{"compound": "Mo3Cr5", "space_group": "P4/mmm", "method": "RPA@r2SCAN", "ΔE_f [eV/atom]": 0.07}